Task: estimate the PBEsol result for ytterbium-doped HfO$_{2}$, monoclinic P21/c polymorph, 6.25% cation-site substitution, 1.56% of O sites vacant as compensation (unstressed, disorder represented by a single Hf$_{30}$Yb$_{2}$O$_{63}$ quasirandom cell) (remark: not checked against measurements).
Answer: shortest pseudocubic lattice parameter 5.114 Å, length of the middle pseudocubic axis 5.188 Å and length of the longest pseudocubic cell edge 5.282 Å